{"compound": "a-SiO₂ surface, OH coverage 4.1 nm⁻²", "system": "etch step (*O)3Si(OH) + HF(g) → (*O)2SiF(OH) + *OH (HF breaking the Si-O back bond), at one SiO₄ unit with initial-state Si–O distances of 1.60, 1.63, 1.64 and 1.64 Å, lateral cell area 1.45 nm²", "method": "ωB97M-V//r2SCAN+rVV10", "remark": "r2SCAN+rVV10 missed its lab check on barriers; a higher saddle may lie on the way; one patch of a glass that a learned potential made; one site of one small amorphous model; the surface is metastable, as it has a lower form", "activation barrier (from the adsorbed state) [eV]": 1.35, "transition-state energy (relative to the separated reactants) [eV]": 0.76, "reverse barrier [eV]": 1.87}
{"compound": "Si(100)-(2×1):H,OH in which every dimer carries one OH and one H and every OH sits on the same side of the row", "system": "etch step (*Si)2(*SiH)Si(OH) + H2O(g) → (*Si)(*SiH)Si(OH)2 + *SiH (H2O breaking the Si-Si back bond), surface unit cell of 1.18 nm²", "method": "HSE06-D3(BJ)//r2SCAN+rVV10", "remark": "r2SCAN+rVV10 missed its lab check on barriers", "activation barrier (from the adsorbed state) [eV]": 1.65, "transition-state energy (relative to the separated reactants) [eV]": 0.99, "reverse barrier [eV]": 1.39}
{"compound": "Cl-terminated Si(001)-(2×1)", "system": "reaction SiH3(g) + Cl* → SiH3Cl(g) (abstraction by a radical) at a surface Ge atom next to Ge, surface cell area 2.36 nm²", "method": "HSE06-D3(BJ)//r2SCAN+rVV10", "remark": "r2SCAN+rVV10 missed its lab check on barriers; a barrierless path may exist", "activation barrier (from the adsorbed state) [eV]": 0.00, "transition-state energy (relative to the separated reactants) [eV]": -0.19, "reverse barrier (from the adsorbed products) [eV]": 1.16, "overall barrier (largest rise from any state to a later one, desorption included) [eV]": 0.33}
{"compound": "bare Si(001)-(2×1) surface, biaxial strain +1.5%", "system": "reaction P (adatom) + Si (top layer) → P (top layer) + Si (adatom) (an adatom's exchange into the top layer), surface cell area 2.44 nm²", "method": "RPBE//r2SCAN+rVV10", "remark": "not checked against measurements; a bare dimer is flat rather than buckled in some state; on this stretched face a flat dimer may be lower", "activation barrier [eV]": 0.95, "reverse barrier [eV]": 0.31}